DFT-PBEsol run on Cu1 Ga2 Ta1 (P4/mmm, No. 123) finished: volume = 14.4 Å³/atom
DFT-r2SCAN run on Ag1 Cu1 Ge1 S4 Zn1 (I4̄, No. 82) finished: density = 4.553 g/cm³, mean distance to the nearest neighbour = 2.303 Å, lattice constant a = 5.359 Å, lattice constant c = 11.12 Å, mean distance from the Zn site to its 4 nearest neighbours = 2.367 Å
optB88-vdW run on Ge1 Hf2 Si1 (Amm2, No. 38) finished: volume = 17.9 Å³/atom
DFT-r2SCAN run on Al2 Co3 Nb1 (P4/mmm, No. 123) finished: formation energy = -0.37 eV/atom
DFT-HSE06 run on TaVSi2Sb2 (P4mm) finished: density of states within about 0.2 eV of the Fermi level = 0.155 states/eV per atom, shear modulus (Hill average) = 119.8 GPa, Young's modulus (Hill average) = 284.3 GPa, elastic constant C11 = 289.6 GPa, elastic constant C12 = 80.89 GPa, elastic constant C13 = 81.30 GPa
optB86b-vdW run on Ca1 N1 Pt1 (P4₂/mmc, No. 131) finished: volume = 16.7 Å³/atom
revTPSS run on Au3 Nb1 S2 Se1 Te1 (Cm, No. 8) (remark: doubtful: it includes the strain energy of another functional's geometry) finished: energy of mixing from Au3NbSe3Te and Au3NbS3Te in the R3m structure = -1.106 meV/atom
r2SCAN+rVV10 run on Cu3Au-type Ni₃In, uniaxially strained by +2% along [110] finished: volume = 12.6 Å³/atom